DD-RSH-CAM+SOC predicts that Cs₂Ag₂HfSe₄ [C222, #21] has a calculated band gap of 3.44 eV. PBEsol gives Ni₇Hg [Fm-3m, #225] a calculated band gap of 0.00 eV. DD-r2SCANH gives Al₄CN₂O [I-42m, #121] (at p = 3 GPa) a calculated band gap of 3.74 eV. HSE06+D3(BJ) gives alpha-GaTe a calculated band gap of 1.53 eV. In the lab, GaTe (C2/m) shows a band gap of 1.8 eV (layered, 0 K).